DFT results

Hf₂Si (dihafnium silicide) (space group P6̄2m, #189), (101̄0) slab, d_slab = 6.3 Å by HSE06 => average DOS within approximately ±0.2 eV of the Fermi level 0.904 states/eV per atom
delafossite PdCoO₂ (space group R3̄m, #166), (112̄0) slab, d_slab = 7.0 Å by PBEsol => average DOS within approximately ±0.2 eV of the Fermi level 0.520 states/eV per atom, spin polarization ratio near the Fermi energy -44.88 %, highest spin moment of any atom 1.431 μB